First-principles data

a photovoltaic cell's simulation (drift-diffusion from r2SCAN+rVV10 and HSE06, with an input set by hand) gives RuSi4P4 (space group P1) (light: lamp, lifetime: 1, gap: HSE06, bands: semilocal, shift: -0.32) (remark: with an input set by hand) a photovoltaic efficiency η under lamplight of 9.8 %, an open-circuit voltage under lamp illumination of 0.82 V, a Jsc/Pin under the lamp of 155 mA/W and a FF under lamp light of 77 %.

a photovoltaic cell's simulation (drift-diffusion from r2SCAN and HSE06, with an input set by hand) gives K2SiAs2 (space group Ibam) (light: lamp, lifetime: 1, gap: HSE06, bands: semilocal, electron mobility: 500, hole mobility: 500) (remark: with an input set by hand) a photovoltaic efficiency η under lamplight of 7.57 %, an open-circuit voltage under lamp illumination of 0.61 V, a Jsc/Pin under the lamp of 171 mA/W and a FF under lamp light of 73 %.

a photovoltaic cell's simulation (drift-diffusion from r2SCAN and HSE06, with an input set by hand) predicts that Cd3Mg2TeS4 (space group I-4m2) (light: lamp, lifetime: 1, gap: HSE06, bands: semilocal, shift: 0.13) (remark: with an input set by hand) has a photovoltaic efficiency η under lamplight of 23.2 %, an open-circuit voltage under lamp illumination of 0.81 V, a Jsc/Pin under the lamp of 400 mA/W and a FF under lamp light of 72 %.

a photovoltaic cell's simulation (drift-diffusion, with HSE06's gap and AMSET on r2SCAN's bands) predicts that CdAg2SiTeS3 (space group Cm) has a photovoltaic efficiency η under lamplight of 15.6 %, a FF under lamp light of 71 %, a Jsc/Pin under the lamp of 374 mA/W and an open-circuit voltage under lamp illumination of 0.59 V.